Task: estimate the RPBE result for diffusion of the pair of substitutional P and a vacancy on Si sites in bulk fluorite NiSi2 (remark: not checked against measurements).
Answer: migration activation energy 1.28 eV

Q: What does HSE06 on r2SCAN geometries give for a Ga atom (neighbours O at 1.81, 1.89 and 1.89 Å; H at 1.83 Å; nearest metal Ga at 2.54 Å; 1.55 Å from the defect) at an O vacancy holding one H (charge 0; as H on metal; the missing O was bonded to 3 Ga; nearest metals Ga at 1.6 Å, Ga at 2.0 Å, Ga at 2.1 Å, Zn at 3.2 Å and Zn at 3.3 Å) in amorphous Ga-Zn oxide (Ga:Zn = 1:1) (remark: not checked against measurements; a learned potential made the glass; it may ionize in a larger cell; this method's Ga and In couplings were 30 to 70% too small in two measured radicals; the isotropic part lacks core polarization; this form is never the stable one in HSE06)?
A: The A<sub>iso</sub>(⁶⁹Ga) is 857 MHz, the smallest-magnitude principal component of the ⁶⁹Ga HFC tensor is 809 MHz, the intermediate-magnitude principal component of the gallium-69 hyperfine interaction is 817 MHz and the principal ⁶⁹Ga HFCC (largest in magnitude) is 945 MHz.

Task: estimate the rev-vdW-DF2 result for the band of the Si-O stretch of OH bonded to Si (mixed with the motion of the slab's own bonds; the highest in wavenumber of 3 such; one mode per cell) at the reacting site after the step O-H* + Si(nPr)(OMe)3 → O-Si(OMe)3* + C3H8 on α-cristobalite SiO<sub>2</sub>(101) with a single-silanol density of 4.9 nm⁻² (1.6 nm² supercell) (remark: not checked against measurements; the product may have lower forms).
Answer: per-cell infrared absorption intensity for light polarized normal to the surface 12 km/mol

Task: estimate the HSE06 on r2SCAN geometries result for a Ga atom (neighbours O at 1.86, 1.88 and 1.95 Å; nearest metal Zn at 2.93 Å; 1.71 Å from the defect) with the most spin in its sphere at an O vacancy with one H 2.1 Å away (charge 0; as H on metal; the missing O was bonded to 1 Ga and 3 Zn; the metals nearest to the vacant site are Ga at 1.7 Å, Zn at 2.1 Å, Zn at 2.4 Å, Zn at 2.4 Å and Zn at 3.3 Å) in amorphous gallium-zinc oxide (1:2 Ga:Zn) (remark: a learned potential made the glass; it may ionize in a larger cell; this form is never the stable one in HSE06).
Answer: integrated s spin density within the atom's PAW sphere 0.151 electrons, p component of the local spin magnetization in the PAW sphere 0.100 electrons and local d spin magnetization in the PAW sphere 0.006 electrons

Task: estimate the r2SCAN+rVV10 result for the reaction Ge-Se + HCl → Ge-Cl + H-Se of one molecule with one Ge-Se bond in GeSe<sub>2</sub> with an amorphous structure (for one representative 2.36 Å Ge–Se bond, attacked Ge coordinated by 4 Se, leaving Se by 2 Ge, Ge–Se–Ge angle 102°) (remark: a learned potential made the glass).
Answer: ZPE correction to the energy of the unreacted molecule next to the bond (relative to the free gas and bare glass) 0.04 eV, zero-point energy correction to the transition-state energy relative to the free gas and the empty glass -0.02 eV and ZPE(products) − ZPE(free reactant molecule) − ZPE(empty glass) 0.05 eV

Task: estimate the rev-vdW-DF2 result for the reaction Si2H6* → 2 SiH3* on Si-terminated PtSi(011) (axes b < a < c) precovered with 3.8 CH2CHCH2 per nm² (1.58 nm² cell) (remark: this method missed its lab check on clean surfaces' barriers; the barrier may be too high, as the path starts above the reactants' lowest state).
Answer: forward activation barrier from the adsorbed reactant 1.25 eV, E<sub>TS</sub> − E(separately adsorbed products) 2.00 eV, TS energy vs. gas-phase reactant 0.87 eV and transition-state destabilization relative to the clean surface, both energies referenced to the gas (positive = less stable) 0.67 eV

Task: estimate the ωB97M-V/SMD//B3LYP-D4 result for the intermediate minimum along the In-N bond cleavage of InCl<sub>2</sub>(H<sub>2</sub>O)-NHIn(OH)<sub>2</sub>(H<sub>2</sub>O) (a model cluster of InN) by HF with H<sub>3</sub>O⁺ in aqueous solution (3 further explicit waters, etchant at 1 mol/L, its parts already together, a path on which the metal first binds the new group; at this point: with the bond whole and a new group other than water on the metal).
Answer: In–N(leaving group) Wiberg bond index 0.49, IAO net charge q(In) of the central atom 1.35 e, q<sub>IAO</sub>(leaving N) -1.00 e and Wiberg bond order of the new In–F bond 0.38

Q: What does rev-vdW-DF2 give for Rh(CH2CHCH2)(CO)2 adsorbed on Si-terminated MnP-type RhSi(011) (axes b < a < c) precovered with 3.8 N(CH3)2 per nm² (1.58 nm² surface supercell) (remark: this method missed its lab check on clean surfaces)?
A: The surface binding energy of the adsorbate, E<sub>b</sub> (negative if bound) is -2.14 eV and the adsorption energy penalty vs. the clean surface (positive = weaker binding) is 0.68 eV.

Task: estimate the r2SCAN result for an O atom (neighbours Ga at 1.81 Å (which has 4 O), Ga at 1.89 Å (4 O), Zn at 1.95 Å (4 O); 3.24 Å from the defect) at an O vacancy with one H 2.4 Å away (charge -1; as H on metal; the missing O was bonded to 1 In, 1 Ga and 2 Zn; the metals nearest to the vacant site are Zn at 1.5 Å, Zn at 1.6 Å, In at 2.0 Å, Ga at 3.0 Å and Ga at 3.6 Å) in amorphous 1:1:2 indium-gallium-zinc oxide (remark: not checked against measurements; a learned potential made the glass; it may ionize in a larger cell; metals trap two of the electrons, and in HSE06 such forms are almost never as stable as charge +1; includes a lasting rearrangement of the glass; without the cell's charged background, about 0.2 eV higher per unit of positive charge; with the core hole its sign may differ).
Answer: initial-state O 1s binding energy relative to the average for oxygen in the defect-free film -0.04 eV and initial-state contribution to the O 1s binding energy shift, referenced to the same atom with no defect present -0.58 eV

Task: estimate the optB86b-vdW on r2SCAN geometries result for a Nb atom occupying a Hf lattice site in HfN (Fm-3m) (element-rich limits at μ<sub>i</sub> = μ<sub>i</sub>(pure element) or where a vacancy formation energy reaches zero, other compounds neglected) (remark: not checked against measurements).
Answer: Nb impurity formation energy in the Hf-rich limit, referenced to bulk Nb 0.93 eV and Nb impurity formation energy in the N-rich limit, referenced to bulk Nb -0.73 eV

Q: What does r2SCAN ΔSCF on r2SCAN+rVV10 geometries give for a C atom (bonded to 3 H and N; C-N 1.46 Å; one of 3 alike) of intact adsorbed Al(NMe2)3 on Ir(111) surface with a 1/4 ML (2×2) oxygen overlayer in fcc hollow sites (surface coverage 0.98 nm⁻²) (remark: its lab check passed, but had no case like this)?
A: The C 1s core-level binding energy relative to E<sub>F</sub> (calibrated against one experimental peak) is 285.33 eV.

Q: What does r2SCAN give for an O atom (bonded to 2 In and 2 Zn; 2.82 Å from the defect) at interstitial H (charge -1; as H on metal; nearest metals Zn at 1.6 Å, In at 1.8 Å, Zn at 2.3 Å, Zn at 3.3 Å and In at 3.4 Å) in amorphous indium-zinc oxide (1:2 In:Zn) (remark: such values missed their lab check; a learned potential made the glass; usually not the lowest form at this charge)?
A: The oxygen-17 quadrupolar coupling C_Q is 1.87 MHz and the quadrupolar asymmetry parameter η<sub>Q</sub> is 0.41.

Q: What does r2SCAN give for a vacancy on the Si site near the SiO<sub>2</sub>-on-4H-SiC(1-100) interface (4-fold C-coordinated site in 4H-SiC, 1.9 Å away from interface 1) (remark: one site in one model; the defect moves or rebonds away from this site; a broken-symmetry spin state; the same calculation in HSE06 missed its lab check)?
A: The trap energy E<sub>T</sub> − E<sub>V</sub> for the 0/-2 transition, with E<sub>V</sub> of 4H-SiC is 1.92 eV.

Task: estimate the HSE06 ΔSCF on r2SCAN+rVV10 geometries result for an F atom (bonded to W; accepting 2 H bonds from O) of intact adsorbed WF6 on (0001) face of beta-Si<sub>3</sub>N<sub>4</sub> bearing 6.0 OH and 6.0 NH species per square nanometre (surface coverage 0.67 nm⁻²) (remark: not checked against measurements; the surface is metastable, as it has a lower form; a bond of the surface opens).
Answer: ΔBE(F 1s) vs. F bonded to W in WF<sub>6</sub>(g) -3.17 eV

Task: estimate the RPBE on r2SCAN+rVV10 geometries result for a shorted capacitor of polar (Pca21) Hf0.5Zr0.5O2 (001) between O-ended RuO2(100) electrodes (8 cation planes thick, ordered alloy, rutile RuO2 strained to fit the film, abrupt single-domain model, polarization counted from cubic fluorite, with 1/2 O removed and 1/2 N added for each outermost cation at its top interface, at the bottom electrode) (remark: the same calculation in r2SCAN+rVV10 missed its lab check; an electrode reconstructed; sensitive to spin; includes any change in the interface's bonding).
Answer: switching-induced shift of the electron injection barrier (P away from minus toward the electrode) 1.69 eV

Task: estimate the CCSD(T)//ωB97X-D3(BJ) result for the gas-phase ion-pair formation e⁻ + Mo(NtBu)(OH) → Mo(OH)⁻ + NtBu⁺ (rearranged) + e⁻ (remark: not checked against measurements; some of this molecule's thresholds have a large triples correction).
Answer: thermochemical onset at 0 K 10.54 eV

Q: What does rev-vdW-DF2 give for an ordered monolayer of the thiol C12H10S (R-SH → RS* + H*, R = biphenyl-4-yl, H* on a surface anion) on bare rutile SnO2(110) (2.33 molecules per nm², 1 per cell) (remark: this kind of calculation missed its lab check; sensitive to the slab's thickness; such changes were mostly too negative)?
A: The work function shift relative to the uncoated surface, from the vacuum potential step in the absence of band bending is -1.58 eV.

Q: What does ωB97M-V/SMD//B3LYP-D4 with no outer waters and a literature proton hydration energy give for the dissociation step [Ca(H<sub>3</sub>SiO<sub>4</sub>)(H<sub>2</sub>O)<sub>6</sub>]⁺ = [Ca(H<sub>2</sub>SiO<sub>4</sub>)(H<sub>2</sub>O)<sub>6</sub>] + H⁺ (aqueous) (ligand, in any protonation state: silicate) (remark: this method missed its lab check; the method's mean absolute error on like measurements is 4.1 log units)?
A: The pKa (25 °C) is 13.1 and the Δ<sub>r</sub>G° at 25 °C is 74.7 kJ mol⁻¹.

Task: estimate the r2SCAN result for an In atom (bonded to 5 O; to 6 O without the defect; 1.39 Å from the defect) at an O vacancy (charge +2; the missing O was bonded to 2 In and 1 Ga; nearest metals In at 1.4 Å, In at 2.5 Å, Zn at 2.9 Å, Ga at 3.0 Å and Zn at 3.3 Å) in amorphous 5:1:3 indium-gallium-zinc oxide (remark: not checked against measurements; a learned potential made the glass; includes a lasting rearrangement of the glass; without the cell's charged background, about 0.2 eV higher per unit of positive charge; with the core hole its sign may differ).
Answer: initial-state In 1s binding energy relative to the average for indium in the defect-free film -0.14 eV and initial-state contribution to the In 1s binding energy shift, referenced to the same atom with no defect present -0.06 eV

Task: estimate the r2SCAN result for a Ga atom (bonded to 4 O; 3.66 Å from the defect) at an O vacancy holding one H (charge -1; as H on metal; the missing O was bonded to 1 Ga and 3 Zn; nearest metals Zn at 1.7 Å, Ga at 1.8 Å, Zn at 2.1 Å, Zn at 2.1 Å and Ga at 3.4 Å) in amorphous 1:3:6 indium-gallium-zinc oxide (remark: not checked against measurements; a learned potential made the glass; it may ionize in a larger cell; metals trap two of the electrons, and in HSE06 such forms are almost never as stable as charge +1; without the cell's charged background, about 0.2 eV higher per unit of positive charge; with the core hole its sign may differ).
Answer: initial-state Ga 1s binding energy relative to the average for gallium in the defect-free film 0.08 eV and initial-state contribution to the Ga 1s binding energy shift, referenced to the same atom with no defect present -0.03 eV

Task: estimate the RPBE//rev-vdW-DF2 result for splitting of CH<sub>3</sub>NH<sub>2</sub>* into co-products CH<sub>3</sub>* and NH<sub>2</sub>* on the (111) face of platinum.
Answer: forward activation barrier from the adsorbed reactant 2.44 eV and TS energy vs. gas-phase reactant 1.78 eV

Q: What does LDA on PBEsol geometries give for amorphous Ni48Al12O40 (melt-quenched, begun with parallel moments) (remark: its elements have begun to separate, so it may depend on the cell's size; a learned potential made the glass)?
A: The average atomic moment magnitude is 0.21 Bohr magnetons and the maximum atomic magnetic moment magnitude is 0.99 Bohr magnetons.

Task: estimate the ωB97X-D3(BJ) result for gaseous ScCl3(py)⁻ (doublet, anion of: trichloro(pyridine)scandium).
Answer: Sc–Cl distance (center to ligand) 2.356 Å, Sc–N distance 2.063 Å, minimum Cl-Sc-Cl angle 110 degrees, maximum Cl-Sc-Cl angle 114 degrees, smallest Cl–Sc–N valence angle 106 degrees and maximum Cl-Sc-N angle 108 degrees

Q: What does r2SCAN+rVV10 give for one Cs atom on free-standing single-layer h-BN from which one hexagonal ring of six atoms is removed (transition state for permeation through the layer)?
A: The ΔE<sub>def</sub>(sheet) is 0.67 eV.

Q: What does PBEsol ΔSCF on r2SCAN+rVV10 geometries give for a C atom (bonded to 3 H and Si; one of 3 alike) of intact adsorbed SiMe3(OH) on bare NiSi(010), in the setting Pnma, whose b is the shortest axis (coverage 0.89 per nm²) (remark: not checked against measurements; the thin slab distorts; the surface is metastable, as it has a lower form; the hole is probably overscreened in this small cell)?
A: The core-level C 1s binding-energy shift (relative to C bonded to 3 H and Si in gaseous SiMe3(OH), after adding the adsorbate-free surface's work function) is -0.49 eV.

Task: estimate the ωB97X-D3(BJ) result for the gas-phase oxidative addition Rh(EtCp)(CO) + CH3CH2I → Rh(C2H5)(EtCp)I(CO).
Answer: Hirshfeld charge on Rh in the product 0.34 e

Q: What does HSE06 on r2SCAN+rVV10 geometries give for 2H-WSe2 (P63/mmc) with Os on 4.17% of the W sites (6.7×10²⁰ cm⁻³) (bulk layered crystal, periodic array of neutral dopants, at the undoped r2SCAN+rVV10 lattice, site symmetry mm2, no spin-orbit coupling) (remark: not checked against measurements)?
A: The change in energy on doping of the fourth-lowest level of the split conduction band edge is 0.074 eV and the spectral weight of the fourth-lowest level into which the conduction band edge splits is 10 %.

Task: estimate the harmonic transition-state theory on r2SCAN+rVV10//rev-vdW-DF2 result for the reaction (Cp)* → cyclo[CCHCHCHCH]* + H* on Al-terminated RuAl(100) precovered with 3.7 I per nm² (1.07 nm² surface supercell) (remark: the same calculation in rev-vdW-DF2 missed its lab check on clean surfaces' barriers).
Answer: 200 °C forward rate constant, log10(k/s⁻¹) -8.5, 300 °C forward rate constant, log10(k/s⁻¹) -4.8, 400 °C forward rate constant, log10(k/s⁻¹) -2.2 and log₁₀(k_−1/s⁻¹), reverse step, per site with θ = 1 for each reacting adsorbate, T = 300 °C -0.5

Task: estimate the rev-vdW-DF2 result for an ordered monolayer of the carboxylic acid C3H6O2 (R-COOH → RCOO* + H*, R = ethyl, H* on a surface anion) on adsorbate-free wurtzite-structure ZnO(10-10) (packing density 2.98 molecules/nm², 1 per supercell).
Answer: ⟨N<sub>bonds</sub>⟩ (molecule–surface) 2 per molecule and average O(molecule)–Zn(surface) bond distance 2.01 Å

Q: What does ωB97M-V//r2SCAN+rVV10 give for the ligand transfer Cl* + Ga(CH3)3 → CH3* + GaCl(CH3)2, which hands CH3 to a top Hf atom (originally bonded to 4 O and 3 Cl) on chlorinated monoclinic HfO2(-111), with 9.2 Cl per nm² (1.31 nm² cell) (remark: not checked against measurements; a far lower form of the product probably exists; includes the strain of a crowded layer)?
A: The E<sub>rxn</sub>, isolated reactants to isolated products is 0.55 eV, the reaction energy from the separated reactants to the adsorbed products, before desorption is -0.16 eV and the energy change on desorption of the gaseous product is 0.72 eV.

Task: estimate the PBEsol ΔSCF on HSE06 geometries result for an O atom (bonded to 3 Hf at 2.04 to 2.10 Å; 2.5 Å from the defect's centre; 3.3 Å into the amorphous HfO2 from the SiO2/HfO2 interface nearest the channel's upper face) at an O vacancy (charge 0; 1.1 Å into the amorphous HfO2 from the SiO2/HfO2 interface nearest the channel's upper face) in a stack of Si(001)/SiO<sub>2</sub>/HfO<sub>2</sub> stack (remark: atoms' shifts narrowly missed their lab check; one small model of the interface; a final state kept from drawing electrons into an empty level; includes this model's interface dipole).
Answer: shift in the oxygen 1s binding energy from its average in the interior of the amorphous SiO<sub>2</sub> on the channel's upper face in the structure without the defect -1.50 eV, initial-state part of the O 1s shift relative to the mean line inside the amorphous SiO<sub>2</sub> on the channel's upper face without the defect -0.15 eV and final-state (core-hole screening) term of the O 1s binding-energy shift relative to the average line in the amorphous SiO<sub>2</sub> on the channel's top face without the defect -1.35 eV

Q: What does PBEsol give for polar o-HfO<sub>2</sub> with 3.12% of the cations replaced by Be and 1.56% of the O sites left vacant as compensation ((001) film, -2% biaxial strain, Hf<sub>31</sub>BeO<sub>63</sub> SQS cell, homogeneous polarization switching via the tetragonal phase) (remark: not checked against measurements; the tetragonal structure is distorted)?
A: The energy barrier for polarization reversal is 52.9 meV per formula unit, the energy of the switched state relative to the initial state, with the dopant sites unchanged is 3.9 meV per formula unit and the c-axis spontaneous polarization, half the polarization change on switching is 55.9 μC/cm².